DFT results

MgZr<sub>3</sub>Au<sub>2</sub>NiAl<sub>2</sub> (Amm2, no. 38), keeping the MgZr<sub>3</sub>Ir<sub>2</sub>NiAl<sub>2</sub> lattice by r2SCAN meta-GGA → mean NN distance 2.620 Å, mean distance d<sub>avg</sub> of the 9 nearest atoms from the Au site 2.800 Å
W2MoRu (Fm-3m), on the lattice of Nb2MoRu by r2SCAN meta-GGA → mean NN distance 2.760 Å, mean distance d<sub>avg</sub> of the 8 nearest atoms from the W site 2.760 Å
YSc2InN4 (I4/mmm), +2% uniaxial strain along [110], other dimensions held by r2SCAN meta-GGA → mean NN distance 2.314 Å, shortest Sc nearest-neighbour distance 2.317 Å, longest Sc–neighbour distance in the first coordination sphere 2.360 Å
SrSb<sub>2</sub>SnO<sub>6</sub> (R3, no. 146), +4.5% strain along [0001], no Poisson relaxation by DFT (PBEsol) → mean NN distance 2.056 Å, shortest O nearest-neighbour distance 1.993 Å, longest O–neighbour distance in the first coordination sphere 2.349 Å
silver gallium sulfide (Cc, no. 9), keeping the AuGaS<sub>2</sub> lattice by r2SCAN meta-GGA → mean NN distance 2.373 Å, mean distance d<sub>avg</sub> of the 2 nearest atoms from the Ag site 2.600 Å
B3 aluminum antimonide, +2.4% (110) biaxial strain, out-of-plane dimension fixed by r2SCAN meta-GGA → mean NN distance 2.710 Å, shortest Sb nearest-neighbour distance 2.710 Å, longest Sb–neighbour distance in the first coordination sphere 2.731 Å
NaAuBaSe2 (P2/c), on the lattice of NaAuPbSe2 by r2SCAN meta-GGA → mean NN distance 2.667 Å, mean distance d<sub>avg</sub> of the 6 nearest atoms from the Ba site 3.216 Å
NiW<sub>3</sub>B<sub>4</sub> (Cm, no. 8), [100], [010] shear strain component = +3.6% by r2SCAN meta-GGA → mean NN distance 2.017 Å, shortest W nearest-neighbour distance 2.242 Å, longest W–neighbour distance in the first coordination sphere 2.418 Å
CaMgK<sub>2</sub>I<sub>6</sub> (Pm, no. 6), keeping the CaMgTl<sub>2</sub>I<sub>6</sub> lattice by r²SCAN+rVV10 → mean NN distance 3.045 Å, avg. 1NN shell distance (K site) 3.630 Å
GaAlNP (P3m1), +4.5% uniaxial strain along [0001], other dimensions held by r2SCAN meta-GGA → mean NN distance 2.067 Å, shortest P nearest-neighbour distance 2.291 Å, longest P–neighbour distance in the first coordination sphere 2.428 Å
Nb<sub>3</sub>N (P-6m2, no. 187), keeping the Re<sub>3</sub>N lattice by r2SCAN meta-GGA → mean NN distance 2.271 Å, avg. 1NN shell distance (Nb site) 2.557 Å
GaAlN2 (P4/mmm), +2% biaxial strain in the (100) plane, other dimensions held by r2SCAN meta-GGA → mean NN distance 2.088 Å, shortest N nearest-neighbour distance 2.088 Å, longest N–neighbour distance in the first coordination sphere 2.111 Å
ScNb2Al4 (I4/mmm), on the lattice of ScW2Al4 by r2SCAN meta-GGA → mean NN distance 2.640 Å, mean distance d<sub>avg</sub> of the 10 nearest atoms from the Nb site 2.714 Å
PtGaGe (F-43m, no. 216), keeping the CoGaGe lattice by r2SCAN meta-GGA → mean NN distance 2.419 Å, mean distance d<sub>avg</sub> of the 8 nearest atoms from the Pt site 2.419 Å
LiZrBi (P4/nmm, no. 129), keeping the ScZrBi lattice by DFT (PBEsol) → mean NN distance 3.006 Å, mean distance d<sub>avg</sub> of the 5 nearest atoms from the Li site 3.028 Å
CaCo2O6 (P-31m), on the lattice of CaIr2O6 by DFT (PBEsol) → mean NN distance 1.956 Å, mean distance d<sub>avg</sub> of the 6 nearest atoms from the Co site 1.891 Å